Computed values

transition-state theory on optB88-vdW//r2SCAN+rVV10 (no better than guessing on published processes) predicts that the initial uptake of bis(ethylcyclopentadienyl)ruthenium after the inhibitor hexafluoroacetylacetone (enol) (100 Pa; a layer with a one-molecule gap in each cell wherever it stays) on bare Ru(0001) versus amorphous Si3N4 with 4.3 NH2 and 4.3 NH per nm² (precursor at 10 Pa) (remark: r2SCAN+rVV10 missed its lab check on sticking probabilities; first steps on ideal surfaces, not a film's selectivity; one patch of a glass that a learned potential made; the limits are for a further step that takes 1 s or no time; the slab has a lower form; this approach missed its lab check on selectivity; uptake on Ru(0001) may be too high) has a lower limit of log_10[R$_{uptake}$(Ru(0001))/R$_{uptake}$(Si$_{3}$N$_{4}$)] at 150 °C of 0.0 and an upper bound of log_10(r_Ru(0001)/r_Si$_{3}$N$_{4}$), r = uptake rate, at 150 °C of 18.7.